Calculated properties

Within HSE06, Be_In in bixbyite In2O3 (space group Ia-3, cubic) (charge 0, spin 1/2, on the In site with 6 O at a mean 2.19 Å, about C1 symmetry, nucleus: In with 6 O at 2.14 to 2.28 Å, 2.25 Å from the atom with the most spin) (remark: a lower, rearranged state exists; the isotropic part lacks core polarization) is found to have a principal ¹¹⁵In hyperfine coupling constant of smallest magnitude of -67.6 MHz, an indium-115 hyperfine tensor eigenvalue with the second-largest absolute value of -69.5 MHz and a largest-magnitude principal value of the ¹¹⁵In hyperfine tensor of -74.5 MHz.